Calculated properties

## a free-standing (111) film of 6 cation layers cut from monoclinic (P21/c) ZrO2, bare, doped with 1 Al for Zr and 1 interstitial H per 49 Å² cell, dopants in the second cation layer
LDA on r2SCAN+rVV10 geometries results
remark: not checked against measurements
solution energy (taking up corundum and H2O and giving off monoclinic ZrO2): 0.593 eV per Al
change on doping in the vacuum-level step (face near the dopants minus far face): 0.21 eV

## the aqueous cleavage of the B-O bond of B(OH)2-OSi(OH)3 (a cluster model of borosilicate glass) by acid hydrolysis with H3O⁺, 4 further explicit waters, etchant at 1 mol/L, associative path
PBE0-D3(BJ)/SMD//B3LYP-D4 results
remark: this method missed its lab check; the change with temperature is unreliable; probably too high, as the hydronium must stay beside the bond
log10 of the Eyring rate per bond in s⁻¹ (80 °C, 1 mol/L of etchant): 2.1
log10 of the Eyring rate per bond in s⁻¹ (160 °C, 1 mol/L of etchant): 2.1

## bare Cu(100) slab, surface Cu atom (bonded to 8 Cu, and to O of the adsorbate; 0.1 Å above the adsorbate-free surface's top heavy atom; one of 4 alike) beside reacted N2O (split into N2 (on Cu) and O (on Cu)), adsorbate coverage of 0.99 per nm²
r2SCAN ΔSCF on r2SCAN+rVV10 geometries results
remark: other products may be lower
core-level Cu 2p3/2 binding energy (from the Fermi level, calibrated to one measured line): 932.34 eV
core-level Cu 2p3/2 binding-energy shift (relative to the substrate's own line): -0.46 eV
initial-state part of the Cu 2p3/2 shift (relative to the substrate's own line): -0.52 eV
final-state (screening) part of the Cu 2p3/2 shift (relative to the substrate's own line): 0.06 eV

## β-Si3N4(0001) functionalized with NH2 at 6.0/nm² and NH at 6.0/nm², band of the symmetric N-H stretch of NH2 bonded to Hf (the higher in wavenumber of 2 such; one mode per cell) at the reacting site after the step N-HfCl2(NH2)* + NH3 → N-HfCl(NH2)2* + HCl (earlier: HfCl4 binds at N-H and loses Cl as HCl, then NH3 replaces the grafted group's Cl with NH2, releasing HCl), cell covering 1.5 square nanometres
rev-vdW-DF2 results
remark: such values missed their lab check in r2SCAN+rVV10; the product may have lower forms
harmonic wavenumber: 3387 cm-1

## titanium in P6_3/mmc, As substituting for Ti at the unstable stacking fault for 1/3[-12-10] slip on (10-10)
DFT (r2SCAN) results
remark: this method probably overstates the magnetism
magnetic moment of As (on the site nearest the fault plane): 0.03 μB
magnetic moment of As (far from the fault): 0.00 μB

## substitutional potassium on an hafnium site in a-Hf41Si11N48, site-averaged
DFT (r2SCAN) results
remark: a learned potential made the glass
Bader charge of K: 0.69 e
Bader volume of K: 14.9 Å³
magnetic moment of K: 0 μB
distance from K to its nearest atom: 2.46 Å

## BN in F-43m, Cu on B's site, charge +1, spin 3/2, about Td symmetry, nucleus: Cu with 4 N at 1.80 Å, part of the defect and with the most spin
DD-PBE0 on HSE06 geometries results
remark: not checked against measurements
quadrupole coupling eQVzz/h of ⁶³Cu: 0.00 MHz

## a shorted capacitor of polar (Pca21) Hf0.5Zr0.5O2 (001) between W(110) electrodes, 8 cation planes thick, ordered alloy, bcc W strained to fit the film, abrupt single-domain model, polarization counted from cubic fluorite, with 1/6 O added for each outermost cation at its top interface, polarized away from the top interface
LDA on r2SCAN+rVV10 geometries results
remark: not checked against measurements
out-of-plane electric field in the film (negative if it opposes the polarization): 2.4 MV/cm

## one H substituting for O in amorphous In-Ga-Sn oxide (In:Ga:Sn = 1:1:1), H attached to both Sn (1.93 Å) and In (1.97 Å), 2.62 Å from the closest O, charge state q = +1
DFT (r2SCAN) results
remark: a learned potential made the glass; this method's wavenumbers just missed their lab check
highest harmonic wavenumber of H: 1306 cm-1
Bader charge of H: -0.44 e

## an O vacancy in amorphous In-Sn oxide (In:Sn = 5:1), mean over sites
hybrid DFT (HSE06) results
remark: a learned potential made the glass; not checked against measurements
lowest single-hop barrier (charge +2, the vacancy moves): 0.70 eV

## (100) slab in vacuum with 7 cation layers cleaved from bulk rock-salt MgO (space group Fm-3m), 3×3, bare, 1 Zn for Mg per cell (79 Å²), dopants in the middle layers of the film
r2SCAN on r2SCAN+rVV10 geometries results
remark: not checked against measurements
solution energy (taking up wurtzite ZnO and giving off rock-salt MgO): 0.183 eV per Zn
magnitude of the change on doping in the vacuum-level step: 0.00 eV

## H-decorated Pt_Si near the (001) Si–Si3N4 interface, z = 3.9 Å into Si, with z = 0 at interface 1
hybrid DFT (HSE06) results
remark: one site in one model; this method missed its lab check
isotropic Pt-195 hyperfine coupling of the atom with the most spin (charge state 0): -133.1 MHz

## exit-channel complex of the gas-phase RuOF4 + Al(CH3)2Cl → RuOClF3 + Al(CH3)2F ligand exchange, multiplicity = 1
r2SCAN-D4//ωB97X-D3(BJ) results
remark: not checked against measurements
enthalpy at 298 K relative to the separated reactants: -168.0 kJ/mol

## Zn on Si's site near the interface of pseudomorphic Si0.75Ge0.25 on Si(001), 2.0 Å deep in Si0.75Ge0.25, measured from interface 1, 4-fold coordinated by Si
hybrid DFT (HSE06) results
remark: one site in one model
net spin moment (charge state -1): 1 μB
length of the Zn atom's shortest bond, to Si (charge state -1): 2.347 Å
intrinsic atomic orbital (IAO) charge of the Zn atom (charge state -1): 1.23 e
largest Hirshfeld spin of one atom, on Si (charge state -1): 0.17 μB

## (101)-oriented alpha-cristobalite SiO2 with 4.9 Q3 Si-OH surface sites per nm², loss peak (mostly the N-C stretch of CH3 bonded to N) in the infrared difference spectrum (after less before, reacting groups only, field normal to the surface, 20 cm-1 line width) of the step O-Hf(NEtMe)(OH)2* + H2O → O-Hf(OH)3* + HNEtMe (earlier: Hf(NEtMe)4 binds at O-H and loses NEtMe as HNEtMe, then H2O replaces the grafted group's NEtMe with OH, releasing HNEtMe (twice)), cell covering 1.6 square nanometres
r2SCAN+rVV10 results
remark: not checked against measurements; the product may have lower forms
infrared intensity lost (per cell, as that of one line of the same height): 99 km/mol

## gallium arsenide in F-43m, Ge_Ga at the Ga core of the perfect 60° dislocation, Burgers vector 1/2⟨110⟩, line along ⟨110⟩, glide plane (111), core structure: glide set, with a 5/7 ring and a single period, one defect per 16.0 Å of line
HSE06 on r2SCAN geometries results
remark: not checked against measurements
most stable charge state (at the core, Fermi level at mid-gap): -1 e
most stable charge state (in the bulk, Fermi level at mid-gap): 1 e

## aluminum nitride, Zr_Al, orientation-averaged, defect charge -1, spin moment 2 μ_B, concentration 1·10²⁰ cm⁻³, neglecting scattering by free electrons and holes
PBEsol (partly with r2SCAN force constants) + T-matrix and Boltzmann transport results
remark: the same calculation in r2SCAN missed its lab check on dopants that give free carriers; the defect's scattering is probably a little low; leaves out scattering by the defect's spin or reorientation; from a small supercell, whose images affect the defect strongly
lattice thermal conductivity at 300 K (with only the defect's force-constant change): 140 W/(m K)

## threefold-coordinated In atom (two P neighbors, one O neighbor, one dangling bond) near the Al2O3/In-terminated InP(001) interface, 0.5 Å into the InP from interface 1, the upper cation-terminated (001) face of InP against Al2O3, total charge 0, reaction: In• + HCl → In-Cl + H
LC-ωPBE + transition-state theory with a kT/h prefactor results
remark: one path at one site in one model; the released atom ends up bonded, not free; a higher saddle may be missing; not checked against measurements
log10 of the zero-point-corrected forward rate per second (at 125 °C): 0.3
log10 of the zero-point-corrected forward rate per second (at 400 °C): 5.7

## monoclinic hafnium oxide in P2_1/c, Sn_Hf-Lu_Hf pair, charge-state-specific ground-state geometry
HSEsol results
remark: the supercell may bias an open shell's anisotropy; not checked against measurements
slope of the formation energy with tensile biaxial strain in the (001) plane (charge 0): -61 meV/%
slope of the formation energy with tensile strain under uniaxial stress along [100] (charge 0): -12 meV/%

## monoclinic ZrO2 in P21/c, Ga on Zr's site next to Nb on Zr's site, charge +1, spin 1/2, about C1 symmetry, nucleus: Nb with 7 O at 1.93 to 2.31 Å, part of the defect, 4.1 Å from the atom with the most spin
PBEsol on HSE06 geometries results
remark: transition-metal guests' couplings missed their lab check; a lower, rearranged state exists
isotropic ⁹³Nb hyperfine coupling a: -0.22 MHz
axial ⁹³Nb hyperfine coupling b (A∥ = a + 2b): 0.29 MHz

## iridium thermal ALD on Ir(111), precursor IrH(PF3)4, second reactant O2, third reactant H2, doses: 10 Pa for 2 s then 100 Pa for 10 s then 100 Pa for 10 s, with 5 s purges
a mean-field microkinetic model on r2SCAN+rVV10//rev-vdW-DF2 (worse than guessing on published processes) results
remark: this model missed its lab check; the window has gaps; near this end, growth that counts as self-limited may still rise with the dose
highest temperature of the ALD window (scanned from 50 to 400 °C): 400 °C

## Re substituting for Sn in free-standing monolayer 1T-SnS2
r2SCAN+rVV10 with spin–orbit coupling results
remark: such values missed their lab check
transition level above valence band (0/-1): 1.64 eV
transition level below conduction band (0/-1): 0.32 eV
transition level relative to the vacuum level (0/-1): -5.47 eV
transition level above valence band (-1/-2): 2.46 eV
transition level below conduction band (-1/-2): -0.50 eV
transition level relative to the vacuum level (-1/-2): -4.65 eV

## amorphous SiO2 between TiN(001) electrodes with 1.7 more O per nm², Si atom (bonded to 2 O at 1.63 to 1.70 Å and 2 N at 1.64 to 1.76 Å; bonded to the added N; 2.1 Å into the amorphous SiO2 from the electrode's outer plane) at N on O's site (1.9 Å into the amorphous SiO2 from the electrode's outer plane) in a stack
LAK ΔSCF on r2SCAN geometries results
remark: atoms' shifts narrowly missed their lab check; one small model of the interface; the frozen core made Si's shifts 12% too large in test molecules
core-level Si 2p binding-energy shift (relative to the same atom without the defect): -1.05 eV

## added Rh atom in a-GeO2, charge q = +3, E_F − E_VBM = E_g/2, mean of the per-cell minimum-energy sites
HSE06 on r2SCAN geometries results
remark: not checked against measurements; a learned potential made the glass
solution energy (against a free Rh atom): -1.26 eV

## amorphous CaMgSi2O6, reaction Mg-O + NH3 → Mg-NH2 + H-O of one molecule with one Mg-O bond, at one 2.1 Å bond picked for a low transition state, with the attacked Mg bonded to 5 O, and the leaving O to 1 Si, 2 Mg and 1 Ca at angles of 94°, 96° and 163° to the bond, at the transition state
r2SCAN+rVV10 results
remark: a learned potential made the glass; other bonds change too
imaginary wavenumber with the rest of the glass held still: 98 cm-1
distance from the attacked Mg to the leaving O: 2.99 Å
distance from the attacked Mg to the molecule's N: 2.09 Å
distance from the molecule's N to the transferred H: 1.55 Å
distance from the leaving O to the transferred H: 1.09 Å

## surface reaction N2(ad) → 2 N(ad) on Ru(10-15) with coadsorbed NH (8.9 nm⁻²), 1.35 nm² of surface per periodic cell
rev-vdW-DF2 results
remark: the barrier may be too high, as the path starts above the reactants' lowest state
N-N distance in the transition state (breaking bond): 1.82 Å
magnitude of the transition state's imaginary frequency (rigid slab): 407 cm-1
net Bader charge on the adsorbate in the transition state: -1.33 e
zero-point correction to the forward barrier: -0.05 eV

## amorphous Ga-Zn-O with Ga:Zn = 2:1, O atom (bonded to 2 Ga and 1 Zn; 2.63 Å from the defect) at an O vacancy (charge +2; the missing O was bonded to 2 Ga and 1 Zn; nearest metals Ga at 1.9 Å, Ga at 2.1 Å, Zn at 2.5 Å, Ga at 3.4 Å and Ga at 3.5 Å)
HSE06 on r2SCAN geometries results
remark: such values missed their lab check; a learned potential made the glass
quadrupole coupling C_Q of ¹⁷O: 5.19 MHz

## La–Sc co-doped polar o-phase ZrO2 (Pca2_1) with La on 3.12% and Sc on 3.12% of cation sites, compensated by vacancies on 1.56% of O sites, zero pressure, one Zr30LaScO63 SQS
hybrid DFT (HSE06) results
remark: not checked against measurements
calculated band gap (counting any defect levels): 4.92 eV

## a-In–Ga–Zn–O with cation ratio In:Ga:Zn = 10:1:1, O atom (bonded to 4 In at 2.06 to 2.38 Å), quenched, defect-free, sample ID 6
DFT (r2SCAN) results
remark: such values missed their lab check; a learned potential made the glass
quadrupole coupling C_Q of ¹⁷O: 3.20 MHz
field-gradient asymmetry η: 0.88

## calcium fluoride in Fm-3m, interstitial zinc (Zn_i) diffusion, path: the lowest for long-range travel, charge 0
hybrid DFT (HSE06) results
remark: an unconfirmed saddle; not checked against measurements
migration barrier: 1.10 eV
migration volume (positive if pressure raises the barrier): 3.5 Å³
slope of the migration barrier with tensile biaxial strain in the (001) plane (minimum over orientations): -53 meV/%
slope of the migration barrier with tensile biaxial strain in the (001) plane (maximum over orientations): -13 meV/%
slope of the migration barrier with tensile strain under uniaxial stress along [110] (minimum over orientations): -56 meV/%
slope of the migration barrier with tensile strain under uniaxial stress along [110] (maximum over orientations): 29 meV/%

## BP (F-43m) at 6.25% C occupancy of the B site (2.7×10²¹ C atoms per cm³), periodic charge-neutral doping, pristine r2SCAN lattice constants, SOC not included
LAK on r2SCAN geometries results
remark: not checked against measurements
shift on doping of the lowest level into which the conduction band edge splits: -0.233 eV
spectral weight of the lowest level into which the conduction band edge splits: 88 %
shift on doping of the second-lowest level into which the conduction band edge splits: 0.610 eV
spectral weight of the second-lowest level into which the conduction band edge splits: 9 %

## ferroelectric Pca2_1 Hf0.5Zr0.5O2(001) film sandwiched between Ta-terminated TaN(111) electrodes under short-circuit conditions, 8 cation planes thick, ordered alloy, rock-salt TaN strained to fit the film, abrupt single-domain model, polarization counted from cubic fluorite, with 1/2 H added for each outermost cation at its top interface, at the bottom electrode
PBEsol with a finer k-mesh on r2SCAN+rVV10 geometries results
remark: the same calculation in r2SCAN+rVV10 missed its lab check; an electrode reconstructed; includes any change in the interface's bonding
change in the electron barrier on polarization switching (pointing away from the electrode minus toward it): -0.76 eV